Simulation summary

We ran LDA on r2SCAN+rVV10 geometries on a free-standing (101) film of 6 cation layers cut from tetragonal (P42/nmc) ZrO2 (indexed on a 3.6 × 3.6 × 5.2 Å cell, bare, doped with 1 Sr for Zr and 1 O vacancy per 45 Å² cell, dopants in the outermost cation layer) (remark: not checked against measurements) and found that its solution energy relative to rock-salt SrO and monoclinic ZrO2 is -1.770 eV per Sr and its dopant-induced shift in the vacuum-level step ΔE_vac (dopant side minus far side) is -0.78 eV.
We ran DFT (PBEsol) on aluminum-doped HfO2 in the polar Pca2_1 phase, Al on 6.25% of cation sites with compensating V_O on 1.56% of O sites ((001)-oriented film at -3% epitaxial strain, biaxial, one Hf30Al2O63 special quasirandom structure, uniform switching through the t-phase) (remark: not checked against measurements) and found that its ΔE_sw (switching barrier) is 80.6 meV per formula unit, its reaction energy of polarization switching, E_final − E_initial, without dopant rearrangement is 37.9 meV per formula unit and its spontaneous polarization P_s (half the switched charge along c) is 55.2 μC cm⁻².
We ran HSE06-D3(BJ)//r2SCAN+rVV10 on the reaction CH3S* + H* → MeSH at a full inhibitor layer of methanethiol (bound by MeSH + OH* → CH3S* + H2O; 3.3 per nm²) on amorphous HfO2 with 6.7 OH per nm² (1.19 nm² cell) (remark: r2SCAN+rVV10 missed its lab check on layers' densities and losses; an unconfirmed saddle; one patch of a glass that a learned potential made) and found that its energy barrier is 0.87 eV.
When the N–C complex (N_O–C_O) in monoclinic ZrO2 (P21/c, monoclinic) (lowest-energy configuration for each charge state) is calculated with DD-r2SCAN (remark: not checked against measurements), the relaxation volume at charge +3, Fermi level at the top of the valence band is 2.6 Å^3, the relaxation volume for q = +3, E_F at the CBM is 3.5 Å^3, the dE_f/dε_∥ ((001) biaxial strain, tension positive, charge state +3, E_F = E_VBM) is -66 meV/% and the formation energy strain slope, uniaxial tension ∥ [100], q = +3, E_F − E_VBM = 0 is 55 meV/%.
We ran r2SCAN-D4//ωB97X-D3(BJ) on an intermediate of the gas-phase reaction Hf(CH3O)3Cp + Si(NH2)4 → Hf(CH3O)3(NH2) + Si(NH2)3(cyclo[CHCHCHCHCH]) (singlet, with both the old and the new bonds; second reactant: a molecular model of an amino group; surface modeled: silicon nitride) (remark: not checked against measurements) and found that its 298 K enthalpy referenced to the isolated reactants is 61.9 kJ mol⁻¹.
When dissociative electron capture by gaseous SbClBr to give SbCl⁻ and atomic bromine is calculated with B2GP-PLYP-D3(BJ)//ωB97X-D3(BJ) (remark: not checked against measurements), the 0 K thermochemical limit for the reaction is 1.21 eV.
When Mg on Cd's site at the intrinsic stacking fault on (111) in CdTe (F-43m) (charge 0) is calculated with HSE06 on r2SCAN geometries (remark: not checked against measurements), the ΔE_seg (site adjacent to the fault plane, nearest position, negative = segregation favored) is -0.004 eV.
We ran r2SCAN ΔSCF on an O atom (neighbours Zn at 2.10 Å (which has 4 O), In at 2.11 Å (4 O), In at 2.28 Å (5 O), In at 2.42 Å (5 O); 2.45 Å from the defect) at an O vacancy (charge 0; the missing O was bonded to 3 In; nearest metals In at 1.7 Å, In at 1.8 Å, In at 2.1 Å, Zn at 3.1 Å and In at 3.2 Å) in amorphous-phase InGaZnO4 (remark: not checked against measurements; a learned potential made the glass) and found that its O 1s binding energy relative to the average for oxygen in the defect-free film is -0.82 eV.
We ran PBE0-D3(BJ) on the gas-phase reaction Ni(dmap)2 + NH3 → Ni(NH2)(dmap) + Hdmap (dmap: 1-dimethylamino-2-propoxo) (remark: not checked against measurements; a ground state's spin is unsure) and found that its ΔrH(298 K) is 99.1 kJ mol⁻¹ and its molar reaction entropy Δ_rS_m at 298 K and 1 bar is 91 J/(mol K).
When a C atom (bonded to 3 C and La; one of 3 alike) of intact adsorbed La(iPrCp)3 on hydroxylated α-cristobalite SiO2(101) (single silanols, 4.9 OH/nm²) (adsorbed at a surface density of 0.61 × 10¹⁴ per cm²) is calculated with HSE06 ΔSCF on r2SCAN+rVV10 geometries (remark: not checked against measurements; less sure, as electrons probably drifted into a level that the hole pulls down), the core-level C 1s binding-energy shift (relative to C bonded to 3 C and La in gaseous La(iPrCp)3) is -0.37 eV.
We ran r2SCAN-D4//PBE0-D3(BJ) on the gas-phase reaction [Y(NEtMe)3]2 → 2 Y(NEtMe)3 (remark: not checked against measurements) and found that its dissociation enthalpy at 298 K is 224.9 kJ mol⁻¹.
When an isolated pair of neutral Ba and Pb atoms (lowest electronic state found) is calculated with scalar-relativistic r2SCAN, the energy spacing of the two most stable electronic configurations identified at an interatomic distance of 0.7 Å is 0.05 eV, the energy spacing of the two most stable electronic configurations identified at an interatomic distance of 0.8 Å is 0.06 eV, the energy spacing of the two most stable electronic configurations identified at an interatomic distance of 0.9 Å is 0.18 eV, the energy spacing of the two most stable electronic configurations identified at an interatomic distance of 1 Å is 0.37 eV, the energy spacing of the two most stable electronic configurations identified at an interatomic distance of 2.2 Å is 0.75 eV and the energy spacing of the two most stable electronic configurations identified at an interatomic distance of 2.4 Å is 0.17 eV.
When gas-phase cleavage of the parent ion Si(SiH3)F3⁺ into the fragment ion Si(SiH3)F2⁺ and atomic F is calculated with ωB97M-V//ωB97X-D3(BJ) (remark: not checked against measurements), the fragmentation energy at 0 K is 3.55 eV.
When a C atom (in CH3; bonded to 3 H, and to 3 Ru of the surface) of the adsorbed product of the step GaMe3 → GaMe2* + Me* on clean Ru(0001) (adsorbed at a surface density of 0.99 × 10¹⁴ per cm²) is calculated with r2SCAN+rVV10 (remark: the product may have lower forms), the smallest bonded C–H distance is 1.11 angstrom, the longest C–H bond is 1.12 angstrom, the shortest C–Ru bond length to the surface is 2.28 angstrom, the longest C–Ru bond length to the surface is 2.30 angstrom and the vertical position with respect to the top non-H surface atom prior to adsorption is 1.7 angstrom.
When D022 Al3Ti(112) under a thin melt-quenched SiO2 layer (layer of 38 atoms per nm², mean of 2 samples, 110 Å² surface cell) is calculated with DFT (r2SCAN) (remark: a learned potential made the layer), the mean Al–O bond distance across the interface between added atoms and substrate is 1.88 angstrom, the mean Al–Si bond distance across the interface between added atoms and substrate is 2.67 angstrom, the mean Ti–O bond distance across the interface between added atoms and substrate is 2.05 angstrom and the mean Ti–Si bond distance across the interface between added atoms and substrate is 2.77 angstrom.
When tetragonal (P42/nmc) HfO2 with Ca on 6.25% of the cation sites and compensating vacancies on 3.12% of the O sites (clamped to the polar phase's (001) plane at 0% biaxial strain, in its own lowest orientation, one quasi-random Hf30Ca2O62 cell) is calculated with DFT (r2SCAN) (remark: not checked against measurements; the tetragonal cell is distorted, and is tetragonal only on average), the orientationally averaged ε_∞ is 4.59.
When solid W(C6H9N2O)2O2 (C6H9N2O has SMILES CC(C)([O-])n1cccn1) (molecular crystal, space group Cc, 2 formula units per primitive cell, hypothetical packing copied from the Mo analogue) is calculated with r2SCAN-D4//rev-vdW-DF2 (remark: the same calculation in rev-vdW-DF2 missed its lab check on differences between like compounds), the ΔE_sub (static, no vibrations) is 158.3 kJ mol⁻¹, the estimated sublimation enthalpy ΔH_sub at 298 K (static ΔE_sub − 2RT) is 153.4 kJ mol⁻¹ and the dispersion component (D4) of the static energy of sublimation is 72.5 kJ mol⁻¹.
We ran ωB97M-V//ωB97X-D3(BJ) on the gas-phase dissociation AlMe2(CH2Ph)⁻ → AlMe2⁻ + CH2Ph (remark: not checked against measurements) and found that its fragmentation energy at 0 K is 2.30 eV.
We ran CCSD(T)//ωB97X-D3(BJ) on the gas-phase dissociative electron attachment e⁻ + SiMe2(SiH3) → SiMe(SiH3)⁻ + CH3 (remark: not checked against measurements) and found that its 0 K thermochemical limit for the reaction is 1.51 eV.
When an isolated pair of neutral N and Ca atoms (lowest electronic state found, classical scattering by the repulsive part of the potential, N striking Ca at rest, by laboratory energy) is calculated with scalar-relativistic r2SCAN (remark: not checked against measurements; the basis may hold a barely bound electron too tightly), the nuclear stopping cross section at 405 eV is 182 eV Å², the nuclear stopping cross section at 1349 eV is 265 eV Å² and the nuclear stopping cross section at 4048 eV is 313 eV Å².
When the second transition state for Si–O bond breaking in SiO2 wet etching by aqueous HF with H3O⁺ (cluster model Si(OH)2F-OSi(OH)3) (3 further explicit waters, etchant at 1 mol/L, its parts already together, associative path; at this point: H transfer) is calculated with B3LYP-D4/C-PCM, the Si(central)–O(leaving) bond length is 1.856 angstrom and the magnitude of the unstable-mode frequency is 474 1/cm.
When an O atom (of a hydroxyl; neighbours Zn at 2.11 Å (which has 4 O), In at 2.26 Å (6 O), In at 2.28 Å (5 O); H at 0.977 Å; 0.98 Å from the defect) at interstitial H (charge +1; as a hydroxyl; nearest metals In at 2.6 Å, In at 2.7 Å, Zn at 2.9 Å, In at 2.9 Å and In at 3.1 Å) in amorphous oxide with a metal composition of In:Ga:Zn = 3:1:1 is calculated with LAK ΔSCF on r2SCAN geometries (remark: a learned potential made the glass; without the cell's charged background, about 0.2 eV higher per unit of positive charge), the O 1s binding energy relative to the average for oxygen in the defect-free film is 1.89 eV.
When O trapped at a vacancy in Ni (Fm-3m) (ferromagnetic, vacancies in equilibrium, under 1 bar of O2, if no compound forms) is calculated with RPBE (remark: not checked against measurements), the log₁₀ solubility of O (O/host atomic ratio) at 100 °C is -17.3, the log₁₀ solubility of O (O/host atomic ratio) at 400 °C is -11.1 and the log₁₀ solubility of O (O/host atomic ratio) at 800 °C is -8.1.
When the C interstitial (C_i) in alpha-Al2O3 (charge 0, C1 symmetry, local vibrational mode: the 2nd highest of 2, an asymmetric Al-C-Al stretch) is calculated with RPBE at r2SCAN's lattice (remark: its lab check passed, but had no case like this), the mode frequency (harmonic) is 960 1/cm.